Computed values

Calculations on hexagonal vanadium diboride with DFT (LDA) yield a density of states within about 0.2 eV of the Fermi level of 0.416 states/eV per atom and a mean Fermi velocity of 4.837 10⁵ m/s.
With vdW-DF-cx, we obtain for a two-dimensional structure of TaW2S5Se a density of states within about 0.2 eV of the Fermi level of 0.329 states/eV per atom.
Calculations on TaNb3AsP3 (space group Cm) (+2% biaxial strain in the (001) plane) with vdW-DF (remark: doubtful) yield a density of states within about 0.2 eV of the Fermi level of 0.156 states/eV per atom.
Calculations on Ga2BAsSb2 (space group Imm2) with DFT (r2SCAN) yield a density of states within about 0.2 eV of the Fermi level of 0.054 states/eV per atom.
Calculations on ScPdSn (space group F-43m) (lattice parameters set to ThPdSn values) with WC yield a density of states within about 0.2 eV of the Fermi level of 1.071 states/eV per atom and a mean Fermi velocity of 3.032 10⁵ m/s.
With DFT-PBEsol, we obtain for In4NPAs2 (space group R3m) a density of states within about 0.2 eV of the Fermi level of 0.092 states/eV per atom.
With PBE+D3(BJ), we obtain for ReSTe (space group R3m) a density of states within about 0.2 eV of the Fermi level of 0.807 states/eV per atom, a mean Fermi velocity of 2.931 10⁵ m/s, a shear modulus (Hill average) of 23.55 GPa, a Young's modulus (Hill average) of 61.75 GPa, an elastic constant C11 of 136.8 GPa and an elastic constant C12 of 18.72 GPa.
With DFT (r2SCAN), we obtain for In2NiSn (space group P3m1) a density of states within about 0.2 eV of the Fermi level of 0.501 states/eV per atom.
With DFT (r2SCAN), we obtain for NdIr3B2 (space group P6/mmm) a density of states within about 0.2 eV of the Fermi level of 0.177 states/eV per atom, a spin polarisation near the Fermi level of 25.78 % and a largest spin moment on one atom of 2.921 μB.
With DFT (r2SCAN), we obtain for rammelsbergite (nickel diarsenide) (space group Pnnm) (+3.6% uniaxial strain parallel to [010]) a density of states within about 0.2 eV of the Fermi level of 0.395 states/eV per atom, an energy relative to the unstrained cell of 14.67 meV/atom and a uniaxial stress, positive in tension of 7.790 GPa.
Calculations on Ti2MoN3 (space group P-3m1) with LAK yield a density of states within about 0.2 eV of the Fermi level of 0.484 states/eV per atom.
Calculations on IrCo2NiAl4 (space group Pmm2) with DFT (LDA) yield a density of states within about 0.2 eV of the Fermi level of 0.577 states/eV per atom and a largest spin moment on one atom of 0.001 μB.
With DFT-PBEsol, we obtain for BiBa2NbO6 (space group P4/mmm) a density of states within about 0.2 eV of the Fermi level of 0.120 states/eV per atom.
With DFT-PBEsol, we obtain for TaNb2N3 (space group Amm2) (-0.75% uniaxial strain parallel to [100]) a density of states within about 0.2 eV of the Fermi level of 0.095 states/eV per atom, an energy relative to the unstrained cell of 1.555 meV/atom and a uniaxial stress, positive in tension of -5.882 GPa.
With DFT (LDA), we obtain for CuIn (space group R-3m) a density of states within about 0.2 eV of the Fermi level of 0.399 states/eV per atom and a mean Fermi velocity of 11.10 10⁵ m/s.
With DFT (r2SCAN), we obtain for a two-dimensional structure of molybdenum(IV) telluride a density of states within about 0.2 eV of the Fermi level of 0.181 states/eV per atom.
Calculations on NiW2 (space group Fm-3m) with DFT-PBE yield a density of states within about 0.2 eV of the Fermi level of 1.260 states/eV per atom.
Calculations on B2NAs (space group P-6m2) (on the lattice of B2NP) with DFT (LDA) yield a density of states within about 0.2 eV of the Fermi level of 0.009 states/eV per atom.
Calculations on beta-tin Ge (space group I41/amd) with DFT-PBE yield a density of states within about 0.2 eV of the Fermi level of 0.409 states/eV per atom, a mean Fermi velocity of 12.99 10⁵ m/s, a shear modulus (Hill average) of 32.49 GPa, a Young's modulus (Hill average) of 84.25 GPa and an energy relative to the P63/mmc structure of 210.6 meV/atom. As measured, Ge (Fd-3m) has a shear modulus of 55.7 GPa (isotropic average). As measured, Ge (cubic, Fd-3m) has a Young's modulus of 130.3 GPa (298 K).
Calculations on AuGaTe2 (space group P-3m1) (lattice parameters set to AuAlTe2 values) with DFT (LDA) yield a density of states within about 0.2 eV of the Fermi level of 0.410 states/eV per atom and a mean Fermi velocity of 7.827 10⁵ m/s.
With DFT (LDA), we obtain for RuCoNiSi6 (space group P3m1) (ε_biax = +1.5% in the (0001) plane, all other strains zero) a density of states within about 0.2 eV of the Fermi level of 0.392 states/eV per atom.
With DFT-PBE, we obtain for SnGe (space group F-43m) (-0.5% biaxial strain in the (110) plane) a density of states within about 0.2 eV of the Fermi level of 0.059 states/eV per atom, an energy relative to the unstrained cell of 0.410 meV/atom and a mean in-plane stress, positive in tension of -0.466 GPa.
With DFT (r2SCAN), we obtain for titanium monosilicide (space group Cmmm) ((001)-plane biaxial strain: +2.25%) a density of states within about 0.2 eV of the Fermi level of 0.537 states/eV per atom, an energy relative to the unstrained cell of 9.863 meV/atom and a mean in-plane stress, positive in tension of 4.610 GPa.
Calculations on β-niobium subnitride (space group P-31m) ((0001)-plane biaxial strain: -1.2%) with DFT (LDA) yield a density of states within about 0.2 eV of the Fermi level of 0.374 states/eV per atom.